Calculated properties

crystal; space group; case; theory; remark; result
free-standing (001) slab of polar orthorhombic (Pca21) ZrO2 with 6 cation layers; -; polar direction [001], NH3 taken up on top and bottom (2 each per 27 Å² cell), faces identified by the polarization of the freshly cut slab; LDA on r²SCAN+rVV10 geometries; "not checked against measurements; the film left that phase as it relaxed, and what it became depends on the search"; "surface excess energy per unit area relative to the parent crystal and gaseous NH3 at 0 K, averaged over both sides -0.030 J/m²; energy with respect to the bulk monoclinic (P21/c) phase and isolated NH3 at 0 K 31.8 meV per cation"
Fe; Im-3m; (100) cleavage through a layer of interstitial H, hydrogen sheet concentration 3.22/nm², equivalent to 1 in every 4 primitive planar cells, neutral supercell, split at an interlayer distance of 1.39 Å; PBEsol; -; "rigid decohesion energy at an opening of 2.2 Å 5.272 J/m²; unrelaxed W_sep at large separation 5.955 J/m²"
amorphous form of Ga2O3; -; "interstitial H (charge 0; as H on metal; nearest metals Ga at 1.8 Å, Ga at 2.5 Å, Ga at 2.5 Å, Ga at 2.8 Å and Ga at 3.0 Å)"; HSE06; "not checked against measurements; a learned potential made the glass"; E(q) − ½[E(q−1) + E(q+1)], positive when this form is never stable, hydride only at -1 2.15 eV
ordered In0.75Al0.25As; P-43m; vanadium substituting for aluminum, atomically ordered alloy, each species in equilibrium with its pure elemental phase; HSE06; "a hybrid suits this metal reservoir poorly; not checked against measurements"; "defect formation enthalpy with the Fermi energy at midgap 0.45 eV; stable charge state q at midgap EF 0.00 e; formation energy at the VBM for charge state 0 0.45 eV"